{"formula": "(1 1 0)-oriented tetragonal Mg3VRh4 surface", "sg": "P4/mmm", "case": "10.8 Å thick film", "xc": "r2SCAN", "N(E) within ~0.2 eV of EF [states/eV per atom]": 0.547, "spin polarization P close to the Fermi level [%]": 3.25, "largest local magnetic moment (spin contribution) [μ_B]": 1.576}
{"formula": "monoclinic TaW2S4Se2", "sg": "Cm", "case": "2D slab, number of layers: 1", "xc": "LDA", "N(E) within ~0.2 eV of EF [states/eV per atom]": 0.358}
{"formula": "(10-11)-oriented hexagonal Mn2Te3 surface", "sg": "P6_3/mcm", "case": "8.1 Å thick film", "xc": "PBEsol", "N(E) within ~0.2 eV of EF [states/eV per atom]": 0.582, "spin polarization P close to the Fermi level [%]": -11.40, "largest local magnetic moment (spin contribution) [μ_B]": 3.515}
{"formula": "Pd6Al5", "sg": "Immm", "case": "(001) surface, 12.9 Å film", "xc": "PBEsol", "N(E) within ~0.2 eV of EF [states/eV per atom]": 0.388}
{"formula": "Y3Cu4Zn2", "sg": "C2/m", "case": "(010) surface, 4.3 Å film", "xc": "PBEsol", "N(E) within ~0.2 eV of EF [states/eV per atom]": 0.694}
{"formula": "(1 0 0)-oriented tetragonal TaPtNiCu surface", "sg": "I-4m2", "case": "5.7 Å thick film", "xc": "r2SCAN", "N(E) within ~0.2 eV of EF [states/eV per atom]": 0.901}
{"formula": "(1 1 0)-oriented tetragonal W2MoGe2Si4 surface", "sg": "I4mm", "case": "4.6 Å thick film", "xc": "HSE06", "N(E) within ~0.2 eV of EF [states/eV per atom]": 0.486}
{"formula": "HfRhAs", "case": "slab cut parallel to the (10-10) plane, roughly 11 angstroms thick, using the ordered phase's crystallographic axes", "xc": "rev-vdW-DF2", "N(E) within ~0.2 eV of EF [states/eV per atom]": 0.655}